DFT results

cubic GaPdTiLi (#216) by HSE -> calculated electronic band gap 1.15 eV